Within HSE, the (001) surface of Cd2CuP2O8 (P-1) (13.0 Å film) is found to have an E$_{surf}$ of 0.3 J m-2.
The (110) surface of MgZn2O3 (C2221) (12.9 Å film) was studied in PET-OMAD-S (machine-learned potential), where its E$_{surf}$ equals 1.8 J m-2.